Calculated properties

formula  case  theory  remark  result
amorphous Al2O3 surface with an OH density of 7.2 nm⁻²  Mo(CO)6 adsorbed on a full inhibitor layer of aniline (bound by aniline + OH* → C6H6N* + H2O; 4.5 per nm²), 1.11 nm² supercell  transition-state theory on ωB97M-V//r2SCAN+rVV10  not checked against measurements; one patch of a glass that a learned potential made; the slab has a lower form; with estimated vibrations  log10 of the first-order rate constant for molecular desorption in s⁻¹ at 150 °C 12.9
Si(100)-(2×1), with one OH and one H on each dimer, and every OH on the same side of the row  Mo(CO)6 adsorbed, 1.18 nm² cell  transition-state theory on r2SCAN+rVV10  not checked against measurements  log10 of the first-order rate constant for molecular desorption in s⁻¹ at 150 °C 12.4
bare W(110) surface  HfCl4 adsorbed on a full inhibitor layer of pentanenitrile (bound by BuCN → C5H8N* + ½ H2; 2.7 per nm²), 1.48 nm² supercell  transition-state theory on rev-vdW-DF2//r2SCAN+rVV10  not checked against measurements; it binds more strongly between the inhibitors; rates may be too high at low temperature; with estimated vibrations  log10 of the first-order rate constant for molecular desorption in s⁻¹ at 150 °C 12.5
AlN(0001) slab in which three of every four top aluminum atoms carry NH2 and the fourth carries NH3  (dimethylamino)trimethylsilane adsorbed, 1.00 nm² supercell  transition-state theory on rev-vdW-DF2//r2SCAN+rVV10  not checked against measurements; the polar slab has an unscreened field  log10 of the first-order rate constant for molecular desorption in s⁻¹ at 150 °C 12.1
bare Ru(0001) surface  HfCl4 adsorbed on a full inhibitor layer of 3-hexyne (bound by hexyne → C6H9* + ½ H2; 3.2 per nm²), less one molecule per cell,, 1.57 nm² supercell  transition-state theory on optB88-vdW//r2SCAN+rVV10  not checked against measurements; it binds more strongly between the inhibitors; rates may be too high at low temperature; with estimated vibrations  log10 of the first-order rate constant for molecular desorption in s⁻¹ at 150 °C 11.5; log10 of the first-order rate constant for molecular desorption in s⁻¹ at 250 °C 12.5
TiN(100) (clean surface)  tetrakis(dimethylamido)hafnium adsorbed on a full inhibitor layer of butanethiol (bound by BuSH → C4H9S* + ½ H2; 5.6 per nm²), less one molecule per cell,, 1.78 nm² supercell  transition-state theory on r2SCAN+rVV10  not checked against measurements; its electronic state is in doubt; the reference layer relaxed to a lower form; with estimated vibrations  log10 of the first-order rate constant for molecular desorption in s⁻¹ at 150 °C 12.9
amorphous Si3N4 with 4.3 NH2 and 4.3 NH per nm², carrying the product of Mo(PhEt)2 → Mo(PhEt)* + PhEt  H2 adsorbed, 1.16 nm² supercell  transition-state theory on optB88-vdW//r2SCAN+rVV10  not checked against measurements; one patch of a glass that a learned potential made; the precursor's own reaction is doubtful; the slab has a lower form  log10 of the first-order rate constant for molecular desorption in s⁻¹ at 150 °C 12.6; log10 of the first-order rate constant for molecular desorption in s⁻¹ at 250 °C 12.7; log10 of the first-order rate constant for molecular desorption in s⁻¹ at 350 °C 12.8; log10 of the first-order rate constant for molecular desorption in s⁻¹ at 450 °C 12.8
bare Mo(110) surface  Mo(CO)6 adsorbed on a full inhibitor layer of 1-octanethiol (bound by OctSH → C8H17S* + ½ H2; 5.9 per nm²), less one molecule per cell,, 1.54 nm² supercell  transition-state theory on r2SCAN+rVV10  not checked against measurements; the reference layer relaxed to a lower form; with estimated vibrations  log10 of the first-order rate constant for molecular desorption in s⁻¹ at 150 °C 12.6
methyl-terminated amorphous SiO2 with residual OH (2.8 Si-CH3 and 1.4 OH per nm²), a model of SiOCH  HfCl4 adsorbed on a full inhibitor layer of (dimethylamino)trimethylsilane (bound by SiMe3(NMe2) + H* → SiC3H9* + C2H7N; 0.7 per nm²), 1.45 nm² supercell  transition-state theory on r2SCAN+rVV10  not checked against measurements; one patch of a glass that a learned potential made; the slab may have a lower form; with estimated vibrations  log10 of the first-order rate constant for molecular desorption in s⁻¹ at 150 °C 12.4
amorphous MoO3 with 4.1 OH per nm² (a model of molybdenum's native oxide), carrying the product of O-H* + MoO2Cl2 → O-MoO2Cl* + HCl  H2 adsorbed, 1.46 nm² supercell  transition-state theory on rev-vdW-DF2//r2SCAN+rVV10  not checked against measurements; one patch of a glass that a learned potential made; the precursor's own reaction is doubtful  log10 of the first-order rate constant for molecular desorption in s⁻¹ at 150 °C 12.1; log10 of the first-order rate constant for molecular desorption in s⁻¹ at 250 °C 12.0; log10 of the first-order rate constant for molecular desorption in s⁻¹ at 350 °C 11.9; log10 of the first-order rate constant for molecular desorption in s⁻¹ at 450 °C 11.8
bare Cu(111) surface  trimethylaluminium adsorbed on a full inhibitor layer of acetic acid (bound by AcOH → C2H3O2* + ½ H2; 6.7 per nm²), 1.48 nm² supercell  transition-state theory on optB88-vdW//r2SCAN+rVV10  not checked against measurements; with estimated vibrations  log10 of the first-order rate constant for molecular desorption in s⁻¹ at 150 °C 11.5; log10 of the first-order rate constant for molecular desorption in s⁻¹ at 250 °C 12.4; log10 of the first-order rate constant for molecular desorption in s⁻¹ at 350 °C 12.9
Cu2O(100) with 5.6 bridging OH per nm² (a model of copper's native oxide)  HfCl4 adsorbed on a full inhibitor layer of (dimethylamino)trimethylsilane (bound by SiMe3(NMe2) + H* → SiC3H9* + C2H7N; 2.8 per nm²), 1.43 nm² cell  transition-state theory on optB88-vdW//r2SCAN+rVV10  not checked against measurements; with estimated vibrations  log10 of the first-order rate constant for molecular desorption in s⁻¹ at 150 °C 12.0; log10 of the first-order rate constant for molecular desorption in s⁻¹ at 250 °C 12.9
H/Ge(100)-(2×1) at one H per dimer atom  GeH4 adsorbed, 1.28 nm² supercell  transition-state theory on optB88-vdW//r2SCAN+rVV10  not checked against measurements  log10 of the first-order rate constant for molecular desorption in s⁻¹ at 150 °C 12.1; log10 of the first-order rate constant for molecular desorption in s⁻¹ at 250 °C 12.5; log10 of the first-order rate constant for molecular desorption in s⁻¹ at 350 °C 12.7; log10 of the first-order rate constant for molecular desorption in s⁻¹ at 450 °C 12.9
amorphous HfO2 surface with an OH density of 6.7 nm⁻²  tetrakis(dimethylamido)hafnium adsorbed on a full inhibitor layer of 2,2,6,6-tetramethyl-3,5-heptanedione (enol) (bound by Hthd + OH* → C11H19O2* + H2O; 1.7 per nm²), 1.19 nm² supercell  transition-state theory on ωB97M-V//r2SCAN+rVV10  not checked against measurements; one patch of a glass that a learned potential made; with estimated vibrations  log10 of the first-order rate constant for molecular desorption in s⁻¹ at 150 °C 11.4; log10 of the first-order rate constant for molecular desorption in s⁻¹ at 250 °C 12.9
dimerized (100) face of Si0.5Ge0.5 (2×1 reconstruction, every dimer atom singly H-terminated)  Ge2H6 adsorbed, 1.22 nm² supercell  transition-state theory on optB88-vdW//r2SCAN+rVV10  not checked against measurements; one random arrangement of the alloy  log10 of the first-order rate constant for molecular desorption in s⁻¹ at 150 °C 11.5; log10 of the first-order rate constant for molecular desorption in s⁻¹ at 250 °C 12.4; log10 of the first-order rate constant for molecular desorption in s⁻¹ at 350 °C 12.9
amorphous TiO2 surface with an OH density of 4.1 nm⁻²  HfCl4 adsorbed on a full inhibitor layer of (dimethylamino)trimethylsilane (bound by SiMe3(NMe2) + H* → SiC3H9* + C2H7N; 3.4 per nm²), 1.46 nm² supercell  transition-state theory on ωB97M-V//r2SCAN+rVV10  not checked against measurements; it binds more strongly between the inhibitors; one patch of a glass that a learned potential made; rates may be too high at low temperature; with estimated vibrations  log10 of the first-order rate constant for molecular desorption in s⁻¹ at 150 °C 11.9; log10 of the first-order rate constant for molecular desorption in s⁻¹ at 250 °C 12.8